First-principles data

We ran r2SCAN on r2SCAN+rVV10 geometries on a C atom (in C5MoO5; bonded to O and Mo, and to Pd of the surface; one of 3 alike) of reacted Mo(CO)6 (split into C5MoO5 (on Pd) and CO (on Pd)) on bare (111)-oriented palladium surface (at a coverage of 0.95/nm²) (remark: other products may be lower) and found that its Q_Bader of C (ground state) is 0.78 e, its QTAIM charge of C in the presence of the core hole, including the hole's charge is 0.11 e and its number of electrons gained by the adsorbate on core-hole formation from Bader analysis, which overestimates the charge transfer is 0.95.
When an O atom (bonded to 2 In and 2 Zn at 1.99 to 2.26 Å) in amorphous indium-zinc oxide (2:1 In:Zn) (quenched structure 3, no defects) is calculated with HSE06 on r2SCAN geometries (remark: such values missed their lab check; a learned potential made the glass), the nuclear quadrupole coupling constant C_Q of ¹⁷O is 1.52 MHz.
We ran HSE06 hybrid DFT on Mn at an interstitial site (Mn_i) in aluminium antimonide (remark: a lower state may be missing; spin-orbit coupling matters here, and is left out; less sure for a partly filled d or f shell; this method missed its lab check) and found that its (+2/+1) level relative to the valence band maximum is 0.81 eV and its (+2/+1) level's depth below the conduction band minimum is 0.94 eV.
When a neutral N atom on Si's site in Cl-covered Si(001)-2×1 (slab model with a 2.36 nm² lateral cell) is calculated with HSE06-D3(BJ)//r2SCAN+rVV10 (remark: r2SCAN+rVV10 missed its lab check; includes a rearrangement of the surface; other bonds change too; the dopant has lost some of that site's bonds), the ΔE_seg (L9 → L1, surface layer), <0 favourable is -0.70 eV.
When the recoil ejection of Cl from the surface of Si0.5Ge0.5(100)-(2×1), with one H on each dimer atom, then modified (H replaced by Cl: 1.6 per nm²) (kick along the outward normal to the Cl atom, which has 1 Cl-Si bond to the surface and is outermost, 1.22 nm² cell at 0 K) is calculated with r2SCAN meta-GGA (remark: not checked against measurements), the E_removal (neutral Cl to infinite separation, unrelaxed) is 4.16 eV.
When the gas-phase MoCl4 + Si2Cl6 silylation product complex before separation into Mo(SiCl3)Cl3 and SiCl4 (in the S = 1 spin state) is calculated with PBE0-D3(BJ)//ωB97X-D3(BJ) (remark: not checked against measurements), the enthalpy minus the summed enthalpies of the isolated reactants, all at 298 K is -27.9 kJ mol⁻¹.
When a Zn atom (with a share of the trapped electrons; neighbours O at 2.03 and 2.10 Å; H at 1.58 Å; nearest metal Zn at 2.66 Å; 1.28 Å from the defect) at an O vacancy holding one H (charge -1; as H on metal; the missing O was bonded to 1 In and 3 Zn; nearest metals Zn at 1.3 Å, In at 2.0 Å, Zn at 2.1 Å, Zn at 2.3 Å and Zn at 3.1 Å) in amorphous In-Zn oxide (In:Zn = 1:3) is calculated with r2SCAN meta-GGA (remark: not checked against measurements; a learned potential made the glass; it may ionize in a larger cell; metals trap two of the electrons, and in HSE06 such forms are almost never as stable as charge +1; without the cell's charged background, about 0.2 eV higher per unit of positive charge; with the core hole its sign may differ), the ΔEB(Zn 1s, initial state) with respect to the pristine-film Zn average is 1.48 eV and the Zn 1s binding energy shift without final-state effects, relative to the same atom in the absence of the defect is 1.12 eV.
When a vacancy on the Al sublattice adjacent to a vacancy on the As sublattice (VAl–VAs) in aluminium arsenide (charge 0, atom: As with 3 Al at 2.40 to 2.43 Å, 2.2 Å from the defect) is calculated with HSE06 ΔSCF on r2SCAN geometries (remark: such values missed their lab check; one k-point can split like atoms by about 0.3 eV), the binding-energy shift of the As 3d photoemission peak from its position in the defect-free material is -0.98 eV.
We ran PBEsol with a finer k-mesh on r2SCAN+rVV10 geometries on a shorted metal-ferroelectric-metal structure of Pca2_1 Hf0.5Zr0.5O2(001) with N-terminated TiN(111) as top and bottom electrodes (8 cation planes thick, ordered alloy, rock-salt TiN strained to fit the film, abrupt single-domain model, polarization counted from cubic fluorite, with 1 O added for each outermost cation at its top interface, at the top electrode) (remark: the same calculation in r2SCAN+rVV10 missed its lab check; an electrode reconstructed; sensitive to spin; includes any change in the interface's bonding) and found that its change in electron barrier height on polarisation reversal (pointing away from the electrode minus towards it) is 1.38 eV.
We ran HSE06 at r2SCAN's lattice on a C dopant on an O site adjacent to a Mg dopant on a Hf site (CO–MgHf) in hafnium(IV) oxide (space group #29) (charge state +1, 3-fold coordinated O site, C1 symmetry) and found that its mean separation of the defect's carbon atom from 2 neighbouring oxygen atoms is 1.394 Å.
We ran r2SCAN+rVV10//rev-vdW-DF2 on CCHCH2O(ads) → CCHCHO(ads) + H(ads) on the Pt(111) surface (remark: not checked against measurements) and found that its reaction energy with each species adsorbed separately is -0.69 eV.
When a C atom (bonded to 3 H, and to Ga of the surface) of intact adsorbed AlMe3 on clean GaN(10-10) (at a coverage of 1.01/nm²) is calculated with PBEsol ΔSCF on r2SCAN+rVV10 geometries (remark: not checked against measurements; partly dissociated, with a bond stretched by over 18%; at best metastable, as a reacted form is lower), the C 1s core-level shift (CLS) referenced to C coordinated by 3 H and Al in the free AlMe3 molecule is -0.23 eV.